formula & symmetry & case & theory & distance from Li to its nearest atom (in the bulk, charge +1) [Å] & Löwdin charge of Li (in the bulk, charge +1) [e] \\
\hline
InP & No. 216 & interstitial Li at the In core of the perfect 60° dislocation, Burgers vector 1/2⟨110⟩, line along ⟨110⟩, glide plane (111), core structure: glide set, with a 5/7 ring and a single period, one defect per 16.7 Å of line & r²SCAN & 2.54 & 0.75 \\